Computed values

(100)-oriented PdRhAs surface (P4/nmm, no. 129), 7.7 Å slab by PBEsol => work function 4.68 eV
(001)-oriented NiIr2 surface (Pnma, no. 62), 7.9 Å slab by r2SCAN => work function 5.10 eV
(110)-oriented Al5Ni4Rh surface (P4/mmm, no. 123), 4.1 Å slab by r2SCAN+rVV10 => work function 4.87 eV
(10-11)-oriented AlB2-type MgB2 surface (P6/mmm, no. 191), 6.3 Å slab by LDA => work function 4.04 eV
Sn2Ir, thin film exposing the (311) face, thickness of about 8 Å, with substitution of the outermost Sn by Pb by PBEsol => work function 4.31 eV
(110)-oriented Ni2Ir5Fe2 surface (C2/m, no. 12), 10.6 Å slab by LDA (remark: not the ground state) => work function 5.29 eV
(100)-oriented HfGeTe surface (P4/nmm, no. 129), 9.6 Å slab by SOGGA => work function 4.33 eV
(100)-oriented Pt3Rh surface (I4/mmm, no. 139), 7.8 Å slab by r2SCAN => work function 5.53 eV